DFT results

RuCu in Pm-3m, cubic / optB86b-vdW / density of states within about 0.2 eV of the Fermi level: 1.373 states/eV per atom / mean Fermi velocity: 3.528 10⁵ m/s
MgAg2MnO4 in P2/m, monoclinic, under biaxial strain of -1.5% in the (001) plane / r2SCAN / volume: 11.5 Å³/atom